r²SCAN gives IrGe4 (P3_121) (remark: without LO-TO splitting) a highest zone-center phonon of 255 cm⁻¹. r²SCAN+rVV10 predicts that UH8C14O6 (C2/m) (remark: has imaginary modes) has a most imaginary phonon frequency of -57 cm-1 and a highest phonon frequency of 3216 cm-1. HSE06 + spin-orbit coupling predicts that electron transport in ordered Ga1.75Al0.25O3 (P-1) has a Seebeck coefficient at 600 K (doping 1e+18 per cm³) of -424 μV/K, a Seebeck coefficient at 600 K (doping 1e+19 per cm³) of -232 μV/K and a Seebeck coefficient at 600 K (doping 1e+20 per cm³) of -81 μV/K. r²SCAN + spin-orbit coupling gives electron transport in AlInSr2S5 (Cmc2_1) a highest power factor over relaxation time (300 K) of 8.3 ×10¹⁰ W/(m K² s), a highest power factor over relaxation time (600 K) of 23 ×10¹⁰ W/(m K² s) and a highest power factor over relaxation time (900 K) of 35 ×10¹⁰ W/(m K² s). r²SCAN and r²SCAN+rVV10 gives ordered Cu3Ta0.5Nb0.5Te4 (P-4m2) a highest polar longitudinal frequency of 267 cm-1. As measured, AlSb (F-43m) has an electronic permittivity of 10.24 (cubic). r²SCAN+rVV10 and r²SCAN gives aluminum antimonide a strongest Raman line of 317 cm-1, a strongest Raman line percent of area of 100, a strongest Raman line efficiency of 1800 ×10⁻⁹ per cm per sr, a total Raman efficiency of 1800 ×10⁻⁹ per cm per sr and a mean electronic permittivity of 10.15. r²SCAN and HSE06 predicts that Gd3AlO6 (Cmc21) has a highest polar longitudinal frequency of 790 cm-1. PBEsol + spin-orbit coupling gives Al2AuBa (Cmcm) a resistivity at 300 K (a) of 22 μΩ cm, a resistivity at 300 K (b) of 52 μΩ cm and a resistivity at 300 K (c) of 26 μΩ cm.